Calculated properties

- Bi6CdTe4 in P3m1: r²SCAN+rVV10 average volume per atom 34 A^3/atom
- Al$_{3}$Be$_{2}$Mn$_{2}$Rh$_{5}$Se$_{16}$ in P2, No. 3: r²SCAN average volume per atom 20 A^3/atom